| Formula | System | Theory | Remark | Initial-state Ga 2p binding-energy shift from the perfect crystal (mean over 2 atoms 2.7 Å from the defect's centre) [eV] | Initial-state Ga 2p binding-energy shift from the perfect crystal (mean over 2 atoms 3.5 Å from the defect's centre) [eV] | Initial-state Ga 2p binding-energy shift from the perfect crystal (one atom 3.9 Å from the defect's centre) [eV] | Initial-state Ga 2p binding-energy shift from the perfect crystal (mean over 2 atoms 4.5 Å from the defect's centre) [eV] | Initial-state Ga 2p binding-energy shift from the perfect crystal (one atom 4.6 Å from the defect's centre) [eV] |
|---|---|---|---|---|---|---|---|---|
| GaN | Ge-Be pair (Ge_{Ga}–Be_{Ga}), charge state 0 | r2SCAN | such values missed their lab check, which had only other elements | 0.03 | -0.14 | -0.14 | -0.16 | 0.21 |